Computed values

- tetragonal Ca-Au-Ga compound CaAu2Ga8 in I4/mmm: PBEsol energy of formation -0.31 eV per atom
- IrAlSi6 in R-3: HSEsol energy of formation -0.27 eV per atom
- cubic titanium niobium carbide (TiNb3C3) in Pm-3m: PBEsol energy of formation -0.56 eV per atom
- monoclinic AgGeSbSe3 in Cc: r2SCAN energy of formation -0.21 eV per atom
- Pb6TiO8 in P21/c: SCAN energy of formation -1.53 eV per atom
- MnGaV2O8 in P-1: r2SCAN+U energy of formation -2.21 eV per atom
- rhombohedral Hf3YKCN4 in R3m: r2SCAN energy of formation -1.51 eV per atom
- monoclinic iron vanadium oxide (Fe2VO5) in C2/c: r2SCAN+U energy of formation -1.96 eV per atom
- trigonal cobalt copper aluminum silicide (Co3CuAl4Si2) in P-3m1: r2SCAN energy of formation -0.41 eV per atom
- hexagonal tantalum(IV) carbide (TaC) in P63/mmc: PBEsol energy of formation -0.62 eV per atom [measured: TaC (Fm-3m): formation enthalpy = -35 kcal/mol (298 K)]
- Sc3ZrC3O in R-3m: r2SCAN energy of formation -1.28 eV per atom
- trigonal bismuth indium telluride (BiIn3Te2) in P-3m1: r2SCAN+rVV10 energy of formation -0.27 eV per atom
- monoclinic magnesium gold thorium sulfide (MgAu2ThS4) in C2/c: HSE06 energy of formation -1.19 eV per atom
- hexagonal potassium zinc nitride (KZnN) in P63/mmc: r2SCAN energy of formation -0.03 eV per atom
- monoclinic Cu21OTe16 in Pm: r2SCAN energy of formation -0.07 eV per atom
- CdIn2SiN4 in Pmn21: r2SCAN energy of formation -0.41 eV per atom